Simulation summary

Boltzmann transport at a constant relaxation time (r2SCAN's bands fitted to HSE06's, with spin-orbit coupling) run on orthorhombic silver indium sulfide, temperature: 600, bands: hse06, doping: 19 finished: thermopower at 600 K for 10¹⁹ cm⁻³ hole doping within the constant scattering time approximation = 469 μV/K, hole inertial (conductivity) effective mass at 600 K for p = 10¹⁹ cm⁻³ = 1.34 m_0, Fermi surface complexity factor at a hole concentration of 10¹⁹ cm⁻³ and 600 K = 1.7, p-type PF_max (600 K, τ = 10 fs) = 26.3 μW/(cm K²), p-type PF_max (best axis, 600 K, τ = 10 fs) = 34.2 μW/(cm K²), p-type power factor anisotropy at 600 K (best-axis peak over worst-axis value at the same doping) = 1.6
Boltzmann transport at a constant relaxation time (r2SCAN's bands fitted to HSE06's, with spin-orbit coupling) run on digallium pentatelluride (Ga2Te5) (space group No. 87), temperature: 600, bands: hse06, doping: 19 finished: thermopower at 600 K for 10¹⁹ cm⁻³ hole doping within the constant scattering time approximation = 486 μV/K, hole inertial (conductivity) effective mass at 600 K for p = 10¹⁹ cm⁻³ = 0.53 m_0, Fermi surface complexity factor at a hole concentration of 10¹⁹ cm⁻³ and 600 K = 8.5, p-type PF_max (600 K, τ = 10 fs) = 58.4 μW/(cm K²), p-type PF_max (best axis, 600 K, τ = 10 fs) = 79.0 μW/(cm K²), p-type power factor anisotropy at 600 K (best-axis peak over worst-axis value at the same doping) = 4.6